- Zn3Ta2O8 in C2/c, (11-1) surface, ending in 2 O over Zn and ZnTaO, from the bulk band edges: HSE06 electron affinity 3.3 eV
- β-Si$_3$N$_4$, diffusion of interstitial Al, q=+1: r2SCAN migration energy (E$_m$) parallel to [0 0 1] 0.58 eV
- L12 Ni$_3$Mn, dilute Se dopant: r2SCAN (remark: it replaces Mn) dissolution enthalpy under solute-saturated conditions 1.31 eV, volume change ΔV 2.0 Å³ per solute atom
- La3PdAl3Ge2 in P-62m, (0001) surface, ending in Al3Ge2 over La3Pd: r2SCAN vacuum work function 4.8 eV